Simulation summary

At the r²SCAN+rVV10 level, a monoclinic Tl6Cd2Br3Cl7(1 0 -1) slab (Pm) shows an E_surf of 0.3 J m-2.